{"compound": "LuRu₂GeC", "space_group": "Cmcm, #63", "method": "r2SCAN", "remark": "doubtful: it includes the strain energy of another functional's geometry", "formation enthalpy [eV atom⁻¹]": -0.52}
{"compound": "Rb₂K₂Zn₂SiGe", "space_group": "Cm, #8", "system": "ordered, space group Cm, 67% unlike pairs", "method": "r2SCAN", "formation enthalpy [eV atom⁻¹]": -0.13}
{"compound": "C13H17Br2N5O2Pt", "space_group": "P-1", "method": "rVV10", "formation enthalpy [eV atom⁻¹]": -0.23}
{"compound": "Mg₃Hg₃Se₅Te", "space_group": "P3m1, #156", "method": "AM05", "remark": "doubtful: it includes the strain energy of another functional's geometry", "formation enthalpy [eV atom⁻¹]": -0.65}
{"compound": "Tl₂SnF₆ (thallium tin fluoride)", "space_group": "Fm-3m, #225", "method": "PBEsol", "formation enthalpy [eV atom⁻¹]": -2.20}
{"compound": "Ga₂Se₃S₂", "space_group": "Cm, #8", "method": "r2SCAN+D3(BJ)", "formation enthalpy [eV atom⁻¹]": -0.44}
{"compound": "Cs₂MgSi (cesium magnesium silicide)", "space_group": "Cmcm, #63", "method": "LDA", "remark": "doubtful: it includes the strain energy of another functional's geometry", "formation enthalpy [eV atom⁻¹]": 0.00}
{"compound": "V₄Nb₂MoWSe₁₆", "space_group": "Amm2, #38", "method": "HSE06", "remark": "doubtful: it includes the strain energy of another functional's geometry", "formation enthalpy [eV atom⁻¹]": -0.82}
{"compound": "Mg-Au-Ag compound Mg₂Au₃Ag₄", "space_group": "C2/m, #12", "method": "PBEsol", "formation enthalpy [eV atom⁻¹]": -0.29}
{"compound": "WMo₂Se₂Te₄", "space_group": "P3m1, #156", "method": "SCAN", "remark": "doubtful: it includes the strain energy of another functional's geometry", "formation enthalpy [eV atom⁻¹]": -0.33}
{"compound": "ScTiFe₂C (scandium titanium iron carbide)", "space_group": "P4/mmm, #123", "method": "RPA@PBEsol", "remark": "doubtful: it includes the strain energy of another functional's geometry", "formation enthalpy [eV atom⁻¹]": -0.08}
{"compound": "post-perovskite MgGeO3", "space_group": "Cmcm", "method": "optB88-vdW", "formation enthalpy [eV atom⁻¹]": -2.18, "experimental value": "MgGeO3 (phase not stated): formation enthalpy -1208.3 kJ/mol (298 K)"}
{"compound": "ZrTaGaC", "space_group": "P-3m1", "method": "LDA", "remark": "doubtful: it includes the strain energy of another functional's geometry", "formation enthalpy [eV atom⁻¹]": -0.69}
{"compound": "Ba-Cu-Sn-Bi compound Ba₂Cu₄Sn₃Bi", "space_group": "P-4m2, #115", "method": "LDA", "formation enthalpy [eV atom⁻¹]": -0.36}
{"compound": "AgCd₂GaO₄ (silver cadmium gallium oxide)", "space_group": "Ama2, #40", "method": "r2SCAN", "formation enthalpy [eV atom⁻¹]": -1.22}
{"compound": "Ti-Pt compound TiPt₇", "space_group": "Fm-3m, #225", "method": "r2SCAN", "formation enthalpy [eV atom⁻¹]": -0.44}
{"compound": "SnGeS3", "space_group": "P21/c", "method": "r2SCAN+rVV10", "formation enthalpy [eV atom⁻¹]": -0.51}
{"compound": "Pb7SnS6Se2", "space_group": "P2/m", "method": "PBEsol", "formation enthalpy [eV atom⁻¹]": -0.53}
{"compound": "YSc₂Te₃ (yttrium scandium telluride)", "space_group": "P-3m1, #164", "method": "SCAN+rVV10", "remark": "doubtful: it includes the strain energy of another functional's geometry", "formation enthalpy [eV atom⁻¹]": -1.29}
{"compound": "U₂PtC₂ (uranium platinum carbide)", "space_group": "I4/mmm, #139", "method": "PBEsol", "formation enthalpy [eV atom⁻¹]": -0.28}
{"compound": "HgSnSeTe", "space_group": "Amm2, #38", "method": "HSE06", "remark": "doubtful: it includes the strain energy of another functional's geometry", "formation enthalpy [eV atom⁻¹]": -0.13}
{"compound": "Lu-Ni-Ga-Al compound Lu₃NiGa₂Al₃", "space_group": "P-62m, #189", "method": "SevenNet-l3i5 (machine-learned potential)", "formation enthalpy [eV atom⁻¹]": -0.66}
{"compound": "Ba₂CdSeO₆", "space_group": "Fm-3m, #225", "method": "HSE06", "formation enthalpy [eV atom⁻¹]": -1.77}
{"compound": "HfZrW₂Se₂Te₆", "space_group": "Pm, #6", "method": "r2SCAN+rVV10", "remark": "doubtful: it includes the strain energy of another functional's geometry", "formation enthalpy [eV atom⁻¹]": -0.49}
{"compound": "Ti-Zr-Al compound TiZrAl₄", "space_group": "F-43m, #216", "method": "r2SCAN", "formation enthalpy [eV atom⁻¹]": -0.50}
{"compound": "YAgAl", "space_group": "C2/m", "method": "LDA", "remark": "doubtful: it includes the strain energy of another functional's geometry", "formation enthalpy [eV atom⁻¹]": -0.47}
{"compound": "Pt6Mn5Cu", "space_group": "C2/m", "method": "MACE-MPA-0 (machine-learned potential)", "remark": "not the ground state", "formation enthalpy [eV atom⁻¹]": -0.28}
{"compound": "NbPt₂SSe₅", "space_group": "P3m1, #156", "method": "r2SCAN+rVV10", "formation enthalpy [eV atom⁻¹]": -0.61}
{"compound": "Co-Ni-Cu compound Co₂Ni₂Cu", "space_group": "R3m, #160", "method": "MACE-MPA-0 (machine-learned potential)", "formation enthalpy [eV atom⁻¹]": 0.04}
{"compound": "B₃Al₃As₂Sb₄", "space_group": "P3m1, #156", "method": "PET-OMAD-S (machine-learned potential)", "formation enthalpy [eV atom⁻¹]": 0.32}
{"compound": "Mg₂Al₂MnS₆ (magnesium aluminum manganese sulfide)", "space_group": "C2/m, #12", "method": "SCAN", "remark": "doubtful: it includes the strain energy of another functional's geometry", "formation enthalpy [eV atom⁻¹]": -1.35}
{"compound": "K₂BiRuO₆ (potassium bismuth ruthenium oxide)", "space_group": "Fm-3m, #225", "method": "PBEsol", "formation enthalpy [eV atom⁻¹]": -1.22}